Calculated properties

Calculations on NaAgLiRhH6 [F-43m] with r2SCAN+D3(BJ)-ATM yield an average electron effective mass of 0.88 m0. When BaF2 (Fm-3m) is measured, the thermal conductivity is 11.7 W/(m K). With PBEsol, we obtain for cubic BaF$_{2}$ [Fm$\bar{3}$m, cubic] a softest optical mode frequency at q = 0 (negative if unstable) of 183.0 cm-1, a direction-averaged lattice contribution to the thermal conductivity at 300 K of 6.620 W/m-K and an average lattice thermal conductivity of the isotopically pure crystal at 300 K of 6.635 W/m-K. Calculations on rhombohedral Pb$_{7}$S$_{2}$SeTe$_{4}$ [R3m, rhombohedral] with vdW-DF3-opt1 yield a formation energy per atom of -0.48 eV per atom. With PBEsol, we obtain for hexagonal Ca$_{2}$ZnTe$_{3}$ [P6$_{3}$22, hexagonal] a formation energy per atom of -1.04 eV per atom. With PBEsol, we obtain for SrMgO4 [C2] a static dielectric constant of 9.0. Calculations on hexagonal W$_{2}$Ru$_{3}$Ir$_{3}$ [P$\bar{6}$m2, hexagonal] with LDA yield an atomic volume of 13.9 Å^3/atom. Calculations on rhombohedral Nb$_{2}$InC [R3m, rhombohedral] with PBEsol yield an electronic density of states near the Fermi level (within about 0.4 eV) of 0.391 states/eV per atom. With r2SCAN, we obtain for orthorhombic Ga$_{3}$AlPAs$_{3}$ [Pmm2, orthorhombic] (+1% biaxial strain in the (001) plane) an atomic volume of 22.4 Å^3/atom. Calculations on Cu2InAlS4 [I-42m] with GW (G₀W₀@r2SCAN) yield a calculated band gap of 1.27 eV. With r2SCAN, we obtain for tetragonal Ta$_{3}$Mo$_{2}$ [I4/mmm, tetragonal] a density of 14.44 g/cm3, an average nearest-neighbor distance of 2.767 Å, a unit-cell parameter a of 3.230 Å, a c of 16.20 Å and an average Mo-site bond length (8 nearest neighbors) of 2.779 Å. With HSEsol+SOC, we obtain for orthorhombic Pb$_{3}$GeO [Imma, orthorhombic] a calculated band gap of 0.00 eV. Calculations on hexagonal LiICl$_{2}$ [P6$_{3}$/mmc, hexagonal] with r2SCAN yield an atomic volume of 27.4 Å^3/atom. Calculations on hexagonal LuCuO$_{2}$ [P6$_{3}$/mmc, hexagonal] with r2SCAN yield an atomic volume of 14.5 Å^3/atom. With r2SCAN+SOC, we obtain for cubic Ca$_{2}$AgSi [Fm$\bar{3}$m, cubic] an electronic density of states near the Fermi level (within about 0.2 eV) of 0.397 states/eV per atom and an average band velocity magnitude at E$_{F}$ of 5.485 10⁵ m/s. Calculations on rhombohedral ordered Ba$_{0.5}$Sr$_{0.5}$Te [R$\bar{3}$m, rhombohedral] (+3% uniaxial strain along [11-20], other dimensions held) with HSE06 yield a softest optical mode frequency at q = 0 (negative if unstable) of 70.44 cm-1. Calculations on hexagonal Sn$_{2}$PbSi [P$\bar{6}$m2, hexagonal] with HSEsol (remark: without LO-TO splitting) yield a maximum zone-center phonon frequency (no LO-TO splitting) of 418 cm-1.